Calculated properties

Formula & Symmetry & System & Theory & Remark & Result \\
\hline
Σ15 (5-12)[11-2] symmetric tilt grain boundary in bcc Nb & - & - & r2SCAN + Landauer transport & this method missed its lab check & resistance–area product (RA) 0.589 fΩ m²; mean reflection coefficient for electrons 52.9 %; Landauer–Büttiker conductance per unit area 0.8988 ×10¹⁵ S/m² \\
zinc blende AlN doped with 41.7% Sc on the cation sites & - & fully relaxed, single Al$_{28}$Sc$_{20}$N$_{48}$ SQS & HSE06 on r2SCAN+rVV10 geometries & not checked against measurements & valence-band maximum relative to that of the wurtzite phase, aligned at the anions -0.24 eV; conduction band minimum relative to that of the wurtzite phase, anion-aligned -0.48 eV \\
monoclinic gallium sesquioxide & - & C interstitial ($\mathrm{C_{i}}$), charge +4, Cs symmetry, local vibrational mode: the 2nd highest of 4 found about its light atoms & HSE06 at r2SCAN's lattice & its lab check passed, but had no case like this; further local modes may be missing & harmonic vibrational wavenumber 1437 cm-1 \\
TiN(111)/m-HfO$_2$(001)/TiN(111) stack with an interstitial N & - & 1.4 Å from the outermost atomic plane of the electrode at interface 1, 6.3×10¹³ cm⁻² & DFT (r2SCAN) & one site in one model & number of electrons transferred from the defect to the electrode (Bader) -0.76; shortest bond length of the N atom, to Ti 2.11 Å; atoms-in-molecules (AIM) net charge on the nitrogen atom -1.85 e \\
2H-tungsten(IV) sulfide & P6$_3$/mmc, No. 194 & substitutional F on the S site ($\mathrm{F_{S}}$) & r2SCAN+rVV10 & - & Bader charge of the F atom in charge state +1 -0.71 e; Bader charge of the F atom in charge state 0 -0.73 e; Bader charge of the F atom in charge state -1 -0.74 e \\
4H-carborundum & - & Ti interstitial ($\mathrm{Ti_{i}}$), 4H polytype, charge 0, spin 1, about Cs symmetry, nucleus: Si with 4 C at 1.87 to 1.98 Å and 1 Ti at 2.40 Å, 2.4 Å from the atom with the most spin & DD-PBE0 on HSE06 geometries & the ground state is unsure & N↑ − N↓ in the atom's Voronoi cell 0.046 electrons \\
gaseous Te2⁻ & - & doublet, anion of: ditellurium & ωB97X-D3(BJ) & - & Te–Te interatomic distance 2.602 Å \\
elemental silicon & Fd$\bar{3}$m, No. 227 & under (110)[1$\bar{1}$0] shear, all other stress components relaxed & RPBE & - & true shear stress at a shear strain of 21% 7.97 GPa; true shear stress at a shear strain of 24.5% 8.47 GPa; true shear stress at a shear strain of 28% 8.71 GPa; true shear stress at a shear strain of 31.5% 8.79 GPa; true shear stress at a shear strain of 35% 8.64 GPa; true shear stress at a shear strain of 38.5% 8.32 GPa \\
aluminium antimonide & - & Ta interstitial ($\mathrm{Ta_{i}}$), optimal growth conditions for doping, Ta at -0.37 eV on a chemical-potential scale where the pure element is 0 & r2SCAN+rVV10 with HSE06 band edges & a lower state may be missing; the defect may not keep this charge in a larger cell; not checked against measurements & ΔE$_f$(q = -2) with the Fermi energy at the VBM 7.61 eV \\
hydroxylated (0001) slab of wurtzite ZnO (bridging OH: 5.6 nm⁻²) & - & surface Zn atom (bonded to 4 O; 1.3 Å below the adsorbate-free surface's top heavy atom; one of 2 alike) beside intact adsorbed acetic acid, θ = 0.92 nm⁻² & r2SCAN+rVV10 & the slab has an unscreened polarization field; at best metastable, as a reacted form is lower; a bond of the surface opens & minimum bond distance r$_{min}$(Zn–O) 1.95 Å; longest Zn–O bond 2.03 Å \\
first transition state in the aqueous oxidation of the Si-Si bond of SiH2(OH)-SiH2BH3⁻ (a cluster model of boron-doped silicon) by peracetic acid & - & 3 further explicit waters, etchant at 1 mol/L, multistep oxidation; at this point: Si-O forms & B3LYP-D4/C-PCM & - & d(Si–Si) for the bond to the leaving group 2.355 Å; imaginary frequency magnitude 80 cm-1; internuclear distance of the nascent Si–O bond 2.284 Å; attack angle relative to the bond to the leaving group 83 ° \\
AlN(0001), with NH2 on three in four of the top Al atoms and NH3 on the rest, carrying the product of N-H* + Ru(EtCp)2 → N-Ru(EtCp)* + EtCpH & - & reaction Ru(EtCp)* + H2 → RuH* + EtCpH, 1.00 nm² surface unit cell & HSE06-D3(BJ)//r2SCAN+rVV10 & not checked against measurements; the polar slab has an unscreened field; the precursor's own reaction is doubtful; the reference surface relaxed to a lower form & reaction energy before product desorption, relative to the separated reactants 0.98 eV \\